crystal  case  theory  remark  result
gas-phase protolysis CoCp2 + N2H4 → Co(NH2NH)Cp + CpH  -  transition-state theory with Eckart tunneling on r²SCAN-D4//ωB97X-D3(BJ)  the same calculation in ωB97M-V missed its lab check on rates  log10 of the rate constant in cm³ molecule⁻¹ s⁻¹ (100 °C, high-pressure limit) -27.0; log10 of the rate constant in cm³ molecule⁻¹ s⁻¹ (200 °C, high-pressure limit) -24.2; log10 of the rate constant in cm³ molecule⁻¹ s⁻¹ (300 °C, high-pressure limit) -22.4; log10 of the rate constant in cm³ molecule⁻¹ s⁻¹ (400 °C, high-pressure limit) -21.1
gas-phase reaction HfCpCl3 + SiH(OSiH3)3 → Hf(Si(OSiH3)3)CpCl2 + HCl  second reactant: a molecular model of a hydride; surface modeled: silica  transition-state theory with Eckart tunneling on PBE0-D3(BJ)//ωB97X-D3(BJ)  not checked against measurements; another of the model's groups binds in the highest saddle, which may lie too low  log10 of the rate constant in cm³ molecule⁻¹ s⁻¹ (100 °C, high-pressure limit) -43.6; log10 of the rate constant in cm³ molecule⁻¹ s⁻¹ (200 °C, high-pressure limit) -37.9; log10 of the rate constant in cm³ molecule⁻¹ s⁻¹ (300 °C, high-pressure limit) -34.2; log10 of the rate constant in cm³ molecule⁻¹ s⁻¹ (400 °C, high-pressure limit) -31.6
gas-phase ligand exchange between SnCl<sub>4</sub> and Al(CH<sub>3</sub>)<sub>3</sub> to form Sn(CH<sub>3</sub>)Cl<sub>3</sub> and Al(CH<sub>3</sub>)<sub>2</sub>Cl  -  transition-state theory with Eckart tunneling on r²SCAN-D4//ωB97X-D3(BJ)  not checked against measurements; overstated, as the saddle lies below the reactants  log10 of the rate constant in cm³ molecule⁻¹ s⁻¹ (100 °C, high-pressure limit) -14.1; log10 of the rate constant in cm³ molecule⁻¹ s⁻¹ (200 °C, high-pressure limit) -14.2; log10 of the rate constant in cm³ molecule⁻¹ s⁻¹ (300 °C, high-pressure limit) -14.3; log10 of the rate constant in cm³ molecule⁻¹ s⁻¹ (400 °C, high-pressure limit) -14.2
Ni(dmap)2 + H → Ni(CH<sub>3</sub>N(CH<sub>3</sub>)CH<sub>2</sub>CH(CH<sub>2</sub>)O)(dmap) + H<sub>2</sub> abstraction channel in the gas phase  dmap: 1-dimethylamino-2-propoxide  transition-state theory with Eckart tunneling on PBE0-D3(BJ)//ωB97X-D3(BJ)  not checked against measurements; spin-contaminated  log10 of the rate constant in cm³ molecule⁻¹ s⁻¹ (100 °C, high-pressure limit) -14.0; log10 of the rate constant in cm³ molecule⁻¹ s⁻¹ (200 °C, high-pressure limit) -13.3; log10 of the rate constant in cm³ molecule⁻¹ s⁻¹ (300 °C, high-pressure limit) -12.8; log10 of the rate constant in cm³ molecule⁻¹ s⁻¹ (400 °C, high-pressure limit) -12.4
the gas-phase abstraction SiH(CH3)3 + H → SiH(CH2)(CH3)2 + H2  -  transition-state theory with Eckart tunneling on r²SCAN-D4//ωB97X-D3(BJ)  -  log10 of the rate constant in cm³ molecule⁻¹ s⁻¹ (100 °C, high-pressure limit) -11.7; log10 of the rate constant in cm³ molecule⁻¹ s⁻¹ (200 °C, high-pressure limit) -11.4; log10 of the rate constant in cm³ molecule⁻¹ s⁻¹ (300 °C, high-pressure limit) -11.2; log10 of the rate constant in cm³ molecule⁻¹ s⁻¹ (400 °C, high-pressure limit) -11.1
vapor-phase conversion of W(CO)<sub>5</sub> into WHCl(CO)<sub>5</sub> via HCl oxidative addition  -  transition-state theory with Eckart tunneling on r²SCAN-D4//ωB97X-D3(BJ)  the same calculation in ωB97M-V missed its lab check on rates; overstated, as the saddle lies below the reactants; may be far slower at low pressure  log10 of the rate constant in cm³ molecule⁻¹ s⁻¹ (100 °C, high-pressure limit) -9.6; log10 of the rate constant in cm³ molecule⁻¹ s⁻¹ (200 °C, high-pressure limit) -10.0; log10 of the rate constant in cm³ molecule⁻¹ s⁻¹ (300 °C, high-pressure limit) -10.4; log10 of the rate constant in cm³ molecule⁻¹ s⁻¹ (400 °C, high-pressure limit) -10.7
abstraction SiH<sub>2</sub>I<sub>2</sub>(g) + Cl(g) → SiHI<sub>2</sub>(g) + HCl(g)  -  transition-state theory with Eckart tunneling on PBE0-D3(BJ)//ωB97X-D3(BJ)  a lower saddle may exist; overstated, as the saddle lies below the reactants  log10 of the rate constant in cm³ molecule⁻¹ s⁻¹ (100 °C, high-pressure limit) -10.4; log10 of the rate constant in cm³ molecule⁻¹ s⁻¹ (200 °C, high-pressure limit) -10.6; log10 of the rate constant in cm³ molecule⁻¹ s⁻¹ (300 °C, high-pressure limit) -10.7; log10 of the rate constant in cm³ molecule⁻¹ s⁻¹ (400 °C, high-pressure limit) -10.8
the gas-phase ligand exchange SiH2I2 + SiH3N(CH3)2 → SiHI2N(CH3)2 + SiH4  -  transition-state theory with Eckart tunneling on r²SCAN-D4//ωB97X-D3(BJ)  not checked against measurements; part of the path wasn't followed, so the barrier may be higher  log10 of the rate constant in cm³ molecule⁻¹ s⁻¹ (100 °C, high-pressure limit) -26.0; log10 of the rate constant in cm³ molecule⁻¹ s⁻¹ (200 °C, high-pressure limit) -23.9; log10 of the rate constant in cm³ molecule⁻¹ s⁻¹ (300 °C, high-pressure limit) -22.5; log10 of the rate constant in cm³ molecule⁻¹ s⁻¹ (400 °C, high-pressure limit) -21.5
gas-phase ligand exchange between SiH<sub>3</sub>N(CH<sub>3</sub>)<sub>2</sub> and SiH<sub>2</sub>Cl<sub>2</sub> to form SiH<sub>3</sub>Cl and SiH<sub>2</sub>ClN(CH<sub>3</sub>)<sub>2</sub>  -  transition-state theory with Eckart tunneling on ωB97M-V//ωB97X-D3(BJ)  not checked against measurements  log10 of the rate constant in cm³ molecule⁻¹ s⁻¹ (100 °C, high-pressure limit) -21.5; log10 of the rate constant in cm³ molecule⁻¹ s⁻¹ (200 °C, high-pressure limit) -20.3; log10 of the rate constant in cm³ molecule⁻¹ s⁻¹ (300 °C, high-pressure limit) -19.5; log10 of the rate constant in cm³ molecule⁻¹ s⁻¹ (400 °C, high-pressure limit) -18.9
protonolysis reaction IrF<sub>6</sub> + (CH<sub>3</sub>)<sub>3</sub>CNH<sub>2</sub> → Ir((CH<sub>3</sub>)<sub>3</sub>CNH)F<sub>5</sub> + HF in the gas phase  -  transition-state theory with Eckart tunneling on PBE0-D3(BJ)//ωB97X-D3(BJ)  the same calculation in ωB97M-V missed its lab check on rates; needs a change of spin, so may be far slower; strong spin-orbit coupling is left out  log10 of the rate constant in cm³ molecule⁻¹ s⁻¹ (100 °C, quartet path, high-pressure limit) -21.2; log10 of the rate constant in cm³ molecule⁻¹ s⁻¹ (200 °C, quartet path, high-pressure limit) -19.5; log10 of the rate constant in cm³ molecule⁻¹ s⁻¹ (300 °C, quartet path, high-pressure limit) -18.3; log10 of the rate constant in cm³ molecule⁻¹ s⁻¹ (400 °C, quartet path, high-pressure limit) -17.5
gas-phase protolysis Ir(acac)(CO)2 + H2O2 → Ir(OOH)(CO)2 + Hacac  Hacac: acetylacetone (enol), acac: acetylacetonate  transition-state theory with Eckart tunneling on PBE0-D3(BJ)//ωB97X-D3(BJ)  the same calculation in ωB97M-V missed its lab check on rates; part of the path wasn't followed, so the barrier may be higher  log10 of the rate constant in cm³ molecule⁻¹ s⁻¹ (100 °C, high-pressure limit) -22.1; log10 of the rate constant in cm³ molecule⁻¹ s⁻¹ (200 °C, high-pressure limit) -19.2; log10 of the rate constant in cm³ molecule⁻¹ s⁻¹ (300 °C, high-pressure limit) -18.0; log10 of the rate constant in cm³ molecule⁻¹ s⁻¹ (400 °C, high-pressure limit) -17.3
gas-phase addition Ta((CH3)3CN)(N(CH3)2)3 + SiH4 → TaH(SiH3NC(CH3)3)(N(CH3)2)3  -  transition-state theory with Eckart tunneling on r²SCAN-D4//ωB97X-D3(BJ)  not checked against measurements; may be far slower at low pressure  log10 of the rate constant in cm³ molecule⁻¹ s⁻¹ (100 °C, high-pressure limit) -20.2; log10 of the rate constant in cm³ molecule⁻¹ s⁻¹ (200 °C, high-pressure limit) -18.9; log10 of the rate constant in cm³ molecule⁻¹ s⁻¹ (300 °C, high-pressure limit) -18.0; log10 of the rate constant in cm³ molecule⁻¹ s⁻¹ (400 °C, high-pressure limit) -17.4
gas-phase protolysis Ir(MeCp)(chd) + HCl → Ir(chd)Cl + MeCpH  MeCpH: 1-methylcyclopentadiene, chd: 1,3-cyclohexadiene  transition-state theory with Eckart tunneling on ωB97M-V//ωB97X-D3(BJ)  this method missed its lab check on rates  log10 of the rate constant in cm³ molecule⁻¹ s⁻¹ (100 °C, high-pressure limit) -30.6; log10 of the rate constant in cm³ molecule⁻¹ s⁻¹ (200 °C, high-pressure limit) -27.0; log10 of the rate constant in cm³ molecule⁻¹ s⁻¹ (300 °C, high-pressure limit) -24.6; log10 of the rate constant in cm³ molecule⁻¹ s⁻¹ (400 °C, high-pressure limit) -22.9
gas-phase reaction Hf(CH3O)3Cp + SiH(OSiH3)3 → Hf(Si(OSiH3)3)(CH3O)2Cp + CH3OH  second reactant: a molecular model of a hydride; surface modeled: silica  transition-state theory with Eckart tunneling on ωB97M-V//ωB97X-D3(BJ)  not checked against measurements  log10 of the rate constant in cm³ molecule⁻¹ s⁻¹ (100 °C, high-pressure limit) -38.5; log10 of the rate constant in cm³ molecule⁻¹ s⁻¹ (200 °C, high-pressure limit) -33.9; log10 of the rate constant in cm³ molecule⁻¹ s⁻¹ (300 °C, high-pressure limit) -30.9; log10 of the rate constant in cm³ molecule⁻¹ s⁻¹ (400 °C, high-pressure limit) -28.7
the gas-phase protolysis GeH4 + CH3OH → GeH3OCH3 + H2  -  transition-state theory with Eckart tunneling on PW6B95-D3(BJ)//ωB97X-D3(BJ)  the same calculation in ωB97M-V missed its lab check on rates  log10 of the rate constant in cm³ molecule⁻¹ s⁻¹ (100 °C, high-pressure limit) -36.9; log10 of the rate constant in cm³ molecule⁻¹ s⁻¹ (200 °C, high-pressure limit) -31.8; log10 of the rate constant in cm³ molecule⁻¹ s⁻¹ (300 °C, high-pressure limit) -28.4; log10 of the rate constant in cm³ molecule⁻¹ s⁻¹ (400 °C, high-pressure limit) -26.0
gas-phase ligand exchange Ir(acac)(CO)2 + AlCl3 → IrCl(CO)2 + Al(acac)Cl2  acac: acetylacetonate  transition-state theory with Eckart tunneling on ωB97M-V//ωB97X-D3(BJ)  not checked against measurements; in ωB97M-V at 300 °C it's limited by collisions, so only an upper bound; overstated, as the saddle lies below the reactants  log10 of the rate constant in cm³ molecule⁻¹ s⁻¹ (100 °C, high-pressure limit) -9.6; log10 of the rate constant in cm³ molecule⁻¹ s⁻¹ (200 °C, high-pressure limit) -9.6; log10 of the rate constant in cm³ molecule⁻¹ s⁻¹ (300 °C, high-pressure limit) -9.6; log10 of the rate constant in cm³ molecule⁻¹ s⁻¹ (400 °C, high-pressure limit) -9.6